Computed values

hexagonal TaN (tantalum mononitride) in P6̄2m, Pdᵢ migration by r²SCAN -> net atomic charge of Pd from Bader analysis, lowest-energy state -0.92 e, local magnetic moment on Pd in the most stable configuration 0 μ_B, relaxation volume Ω_rel of the lowest-energy state 20.0 Å³, shortest Pd–N interatomic distance in the most stable configuration 2.13 angstrom, shortest Pd–Ta interatomic distance in the most stable configuration 2.32 angstrom
Ba- and Ta-codoped o-Hf₀.₅Zr₀.₅O₂ (Pca2₁), Ba at 6.25% and Ta at 12.5% of the cation sublattice, stress-free cell, one SQS of composition Hf₁₃Zr₁₃Ta₄Ba₂O₆₄, uniform +P to -P reversal, polar ↔ spacer layers by r²SCAN (remark: not checked against measurements) -> energy of the polarization-reversed state with respect to the starting state, for a fixed dopant arrangement -10.7 meV per formula unit, spontaneous polarisation along c, taken as half the switched charge 46.1 μC cm⁻²
Si(110) covered with hydrogen except at the reacting site, band of the rock of SiH3 bonded to Si (mixed with the rock of SiH3 bonded to Ge; 2 modes per cell) at the reacting site after the step Si2H6(g) → SiH3* + SiH3* (at two bonded surface atoms (bare Si and bare Ge)), 1.3 nm² surface cell by PBEsol (remark: not checked against measurements; the product may have lower forms; rough, from few k-points) -> in-plane IR intensity per cell (x + y) 3.7 km/mol
F on O's site in amorphous InGaZnO4, mean over 4 sites with 3 In + 1 Zn around the replaced O by HSE06 (remark: a learned potential made the glass; not checked against measurements; some of the neutral vacancies are shallow in r2SCAN, and may ionise in a larger cell) -> Fermi level, counted upwards from the conduction band minimum, at which the ion takes two electrons and parts into a neutral O vacancy and a distant ion (charge +1) 0.30 eV
In-Ga-Zn oxide (amorphous, 3:2:1 metal atomic ratio), O atom (bonded to 3 In and 1 Zn; 3.85 Å from the defect) at an O vacancy holding one H (charge -1; as H on metal; the missing O was bonded to 4 In; nearest metals In at 1.9 Å, In at 2.1 Å, In at 2.4 Å, In at 2.9 Å and Ga at 3.5 Å) by HSE06 on r2SCAN geometries (remark: such values missed their lab check; a learned potential made the glass; it may ionize in a larger cell; metals trap two of the electrons, and in HSE06 such forms are almost never as stable as charge +1) -> electric quadrupole coupling constant C_Q of the O-17 nucleus 3.57 MHz
amorphous Ga-Zn mixed oxide with a molar Ga-to-Zn ratio of 1:2, Zn atom (bonded to 5 O at 2.00 to 2.10 Å), pristine, quenched model 3 by LAK on r2SCAN geometries (remark: such values missed their lab check; a learned potential made the glass) -> electric quadrupole interaction constant C_Q(⁶⁷Zn) 19.9 MHz
cubic RuAl (ruthenium aluminide) in Pm3̄m, Hf on the Al site by optB86b-vdW on r2SCAN geometries (remark: not checked against measurements) -> Hf impurity formation energy, referenced to bulk Hf and bulk Al -0.32 eV
P_N at the 180° domain wall parallel to (101̄0) in hexagonal wurtzite AlN, zigzag inversion domain boundary (IDB*), charge state q = 0, one defect per 185 Å² of wall, planar wall motion by r2SCAN on r2SCAN+rVV10 geometries (remark: not checked against measurements) -> barrier to the wall stepping through the defect in the more favorable direction 5.939 eV, domain-wall step barrier through the defect, harder direction 5.998 eV, overall DW propagation barrier across the defect site (easier direction) 6.092 eV, overall activation energy for the domain wall to cross the defect, harder direction 6.130 eV, activation energy for motion of an equal area of pristine domain wall 6.017 eV
O vacancy near the interface of amorphous Al₂O₃ on bixbyite In₂O₃(001), a-Al₂O₃ side, 3.1 Å from interface 2, site with 3 Al nearest neighbors by HSE06 (remark: one site in one model; this method missed its lab check) -> A_iso(27Al) of the atom with the highest spin population, q = +1 796.6 MHz
monoclinic HfO2 in P21/c, Be on Hf's site, charge -1, spin 1/2, about C1 symmetry, nucleus: O with 3 Hf at 2.09 to 2.18 Å and 1 O at 2.19 Å, 2.19 Å from the atom with the most spin by HSE06 (remark: this charge is never the stable one) -> ¹⁷O HFC principal value Aii (lowest in magnitude) -5.86 MHz, ¹⁷O HFC principal value Aii (second largest in magnitude) -6.69 MHz, principal component of A(¹⁷O) with the largest absolute value -156 MHz, core-polarization contribution to the ¹⁷O isotropic hyperfine coupling constant 42.8 MHz
the reaction CO* → C* + O* on Mo(321) precovered with 9.0 CO per nm², 1.11 nm² cell by r2SCAN+rVV10//rev-vdW-DF2 (remark: the same calculation in rev-vdW-DF2 missed its lab check on clean surfaces' barriers; the surface itself rearranges; the layer rearranges into a lower form than its reference; the layer has a lower arrangement that the search missed; counts from the reactant's rearranged layer; the search may have missed a lower arrangement of the layer; no saddle was found on the path) -> activation energy along the proposed path, from the adsorbed reactant 0.01 eV
one H trapped in an O vacancy in amorphous SnO₂, averaged over sites by HSE06 (relaxed in HSE06) (remark: a learned potential made the glass; not checked against measurements) -> reaction energy per H atom for vacancy filling by H₂ gas (negative if favourable), vacancy charge 0 empty and +1 filled, EF at the conduction band minimum -0.54 eV, reaction energy per H atom for vacancy filling by H₂ gas (negative if favourable), vacancy charge +2 empty and +1 filled, EF at the conduction band minimum 0.23 eV
clean In₀.₅Ga₀.₅As(110), surface In atom (bonded to 3 As, and to N of the adsorbate; 0.4 Å below the adsorbate-free surface's top heavy atom) beside intact adsorbed SiMe2(NMe2)2, adsorbed at a surface density of 0.69 × 10¹⁴ per cm² by r2SCAN ΔSCF on r2SCAN+rVV10 geometries (remark: its lab check passed, but had no case like this; the alloy is an ordered stand-in) -> ΔBE(In 3d5/2) vs. the substrate peak 0.12 eV, initial-state contribution to the substrate-referenced indium 3d5/2 binding-energy shift -0.06 eV, final-state component of the In 3d5/2 CLS (referenced to the substrate line) 0.18 eV
In-Ga-Zn oxide (amorphous, 3:1:1 metal atomic ratio), Zn atom (bonded to 5 O; to 3 O without the defect; 2.44 Å from the defect) at interstitial H (charge -1; as a hydroxyl; nearest metals Zn at 2.4 Å, Zn at 2.7 Å, In at 2.7 Å, In at 2.9 Å and In at 2.9 Å) by HSE06 on r2SCAN geometries (remark: such values missed their lab check; a learned potential made the glass; metals trap two of the electrons, and in HSE06 such forms are almost never as stable as charge +1; includes a lasting rearrangement of the glass) -> electric quadrupole interaction constant C_Q(⁶⁷Zn) -18.3 MHz
(-201) surface of β (C2/m) Ga2O3, bare, most favorable termination located by r2SCAN+rVV10 (remark: not checked against measurements) -> surface energy 1.30 J m⁻²
BP (F-43m) with Se on 3.12% of the P sites (1.3×10²¹ cm⁻³), periodic array of neutral dopants, at the undoped r2SCAN lattice, no spin-orbit coupling by TASK on r2SCAN geometries (remark: not checked against measurements) -> Fermi energy above the conduction band edge for jellium doping of the pure host to the same electron density 0.318 eV
clean GaN(10-10), with one Si atom in the nearest like top site that isn't bonded to the site, reaction NH3(g) → NH2* + H* (dissociative adsorption; NH2 goes to the Ga atom and H to the N atom) at two bonded surface atoms (bare Ga and bare N), 1.32 nm² cell by transition-state theory on RPBE//r2SCAN+rVV10 (remark: r2SCAN+rVV10 missed its lab check on barriers; the adsorbed state is at another site) -> log10 k_ads→TS (k in s⁻¹) at 700 °C 8.5, log10 k_ads→TS (k in s⁻¹) at 900 °C 9.3, log10 k_ads→TS (k in s⁻¹) at 1100 °C 10.0
thermal ALD of PtSi on Si-terminated PtSi(011) (axes b < a < c) from Pt(CH3)3Cp, then Si2Cl6, then H2, doses: 10 Pa for 2 s then 100 Pa for 10 s then 100 Pa for 10 s, with 5 s purges by a mean-field microkinetic model on optB88-vdW//rev-vdW-DF2 (worse than guessing on published processes) (remark: this model missed its lab check; the model has no sink for the precursor's carbon, so any that stays limits growth; saturation is unsure, as dense layers rebuild the surface; no growth of PtSi; that may be false, as this functional puts deposition too far uphill) -> net GPC (Pt, 200 °C) 0.00 atoms/nm², net GPC (Si, 200 °C) 0.00 atoms/nm²
2H-molybdenum(IV) sulfide in P6₃/mmc, P-O pair (P_{S}–O_{S}), 2H polytype, at the measured lattice, charge -1, C3v symmetry, local vibrational mode: the 2nd highest of 3, 2-fold degenerate by r²SCAN (remark: may lie within the host's longitudinal optical band) -> harmonic frequency 486 cm^-1
4H-silicon carbide in P6₃mc, Be-As pair (Be_{Si}–As_{Si}), 4H polytype, charge -1, on the Si site with 4 C at 1.89 to 1.90 Å, atom: Be with 4 C at 1.88 to 1.91 Å, part of the defect by PBEsol ΔSCF on r2SCAN geometries (remark: such values missed their lab check, which had only other elements) -> ΔEB(Be 1s) relative to Be_Si (q = -2) 0.39 eV
cubic Au (gold) in Fm3̄m, Li diffusion by exchange with a vacancy, substitutional on the Au site, paired with V_Au by optB86b-vdW on r2SCAN geometries (remark: not checked against measurements) -> migration barrier in all three dimensions 0.60 eV, E_saddle,max (solute hops) − E_min (solute–vacancy pair) 0.39 eV, binding energy of the solute–vacancy pair (positive values mean binding) -0.01 eV
alpha-Al2O3 in R-3c, Cl on O's site next to Mg on Al's site, charge +1, spin 1/2, about C1 symmetry, nucleus: Al with 5 O at 1.77 to 2.02 Å and 1 Cl at 2.26 Å, 2.02 Å from the atom with the most spin by r2SCAN on HSE06 geometries (remark: this charge is never the stable one; the sign means little, as η is near 1) -> ²⁷Al quadrupolar coupling constant -5.38 MHz
charge-compensated Be-doped HfO₂, space group Pbcn (No. 60), 3.12% cation-site doping, 1.56% of O sites vacant, coherent with the (001) plane of the polar phase at 0% biaxial strain, in its own most stable orientation, one SQS supercell (Hf₃₁BeO₆₃) by r²SCAN (remark: not checked against measurements) -> relative energy (polar Pca2_1 film = 0) 43.7 meV per formula unit
perovskite SrZrO₃ with 1 La and 1 Li both substituting for Sr per 8 formula units, most favorable arrangement found, cell and ions relaxed, space group Pm, pseudo-cubic axes with a ≤ b ≤ c, monodomain fixed-strain response at 0 K by r2SCAN+rVV10 with PBEsol's Born charges and ε∞ (remark: not checked against measurements; the cell is polar, so this may be a frozen ferroelectric's response) -> large-signal permittivity along a over ±1 MV/cm 36.9, field-induced polarization along a at 1 MV/cm (stiffer sense) 3.11 μC cm⁻², stored energy density ∫E dP from 0 to 1 MV/cm along a, in the stiffer sense 1.54 J/cm³, P_ind at 1 MV/cm along the more polarizable of +a and −a 3.24 μC cm⁻², capacitive energy density at an a-axis electric field of 1 MV/cm with the softer polarity 1.63 J/cm³
surface reaction Si₂H₆(ads) + Br(ads) → SiH₃SiH₂(ads) + HBr(ads) on Si-terminated HfSi(210) (lattice parameters b < c < a) by r2SCAN+rVV10//rev-vdW-DF2 (remark: the same calculation in rev-vdW-DF2 missed its lab check; an adsorbate has partly split) -> barrier height from the separately adsorbed reactants 1.84 eV
FeF₃ bulk in R-3c, etch reaction FeF3(s) + 2 HCl(g) → FeFCl2(g) + 2 HF(g) by RPBE//r2SCAN+rVV10 (remark: only r2SCAN+rVV10 has a lab check's verdict) -> overall ΔE per removed atom 0.60 eV
amorphous SiO₂ with a surface OH density of 4.1 nm⁻², band of the rock of CH3 bonded to C (mixed with the rock of CH3 bonded to N; the lower in wavenumber of 2 such; one mode per cell) at the reacting site after the step O-H* + (O)2Hf(NEtMe)2* → (O)3Hf(NEtMe)* + HNEtMe (earlier: Hf(NEtMe)4 binds at O-H and loses NEtMe as HNEtMe, then the grafted group loses NEtMe as HNEtMe to another O-H), 1.5 nm² surface cell by rev-vdW-DF2 (remark: not checked against measurements; one small patch, and a learned potential made the glass; the product may have lower forms) -> out-of-plane IR intensity per cell 1.9 km/mol
hexagonal Re (rhenium) in P6₃/mmc, freestanding (0001) thin film (t = 0.89 nm), 4-layer slab by r²SCAN -> geometry-optimised interlayer separation (layers 1 and 2 from the top) 2.082 angstrom, geometry-optimised interlayer separation (layers 2 and 3 from the top) 2.339 angstrom, geometry-optimised interlayer separation (layers 3 and 4 from the top) 2.082 angstrom
clean Cu₂O(111), surface Cu atom (bonded to O, and to O of the adsorbate; 0.6 Å below the adsorbate-free surface's top heavy atom) beside reacted CF3COOH (split into C2F3O2 (on Cu) and H (on O)), adsorbed at a surface density of 0.81 × 10¹⁴ per cm² by r2SCAN on r2SCAN+rVV10 geometries (remark: another termination may be more stable; the surface is metastable, as it has a lower form; includes a rearrangement of the slab; other products may be lower) -> ground-state partial charge on Cu from Bader analysis 0.58 e, QTAIM charge of Cu in the presence of the core hole, including the hole's charge 1.14 e
zinc and zirconium co-doped Al₀.₇₅Sc₀.₂₅N, rocksalt phase, at 4.17% and 4.17% of the cation sites, respectively, unstressed, disorder represented by a single Al₃₂Sc₁₂Zr₂Zn₂N₄₈ quasirandom cell by r2SCAN+rVV10 (remark: the same calculation in HSE06 missed its lab check) -> theoretical bandgap (counting any defect levels) 1.80 eV
interstitial Ga atom in densified a-SiO₂, EF = (E_VBM + E_CBM)/2 by PBEsol on r2SCAN geometries (remark: not checked against measurements; the glass is a bond-switching model) -> lowest-energy charge state 1 e
a shorted capacitor of polar (Pca21) Hf0.5Zr0.5O2 (111) between Rh(111) electrodes, 6 cation planes thick, ordered alloy, fcc Rh strained to fit the film, abrupt single-domain model, polarization counted from cubic fluorite, with 1 O added for each outermost cation at its top interface, polarized away from the top interface by r2SCAN+rVV10 (remark: not checked against measurements; includes any change in the interface's reconstruction) -> ΔE vs. stoichiometric interface (ref. O₂, 0 K, no correction) -1.53 eV per O added